With DFT (PBEsol), we obtain for KAgMnCl6 (P312) a calculated band gap of 0.67 eV. Calculations on tetragonal Nb8Ru3Cu5 (P4mm, #99) with r2SCAN meta-GGA yield a density of 9.200 g/cm³, a mean distance to the nearest neighbour of 2.643 Å, a lattice constant a of 4.557 Å, a lattice constant c of 11.86 Å and a mean distance from the Nb site to its 14 nearest neighbours of 2.932 Å. With HSE06 hybrid DFT, we obtain for trigonal BAl2N2As (P3m1, #156) a calculated band gap of 1.39 eV. With rev-vdW-DF2, we obtain for cubic NaCaPbNbO6 (F-43m, #216) (remark: doubtful) a hole mass (harmonic mean over directions) of 1.462 m_e.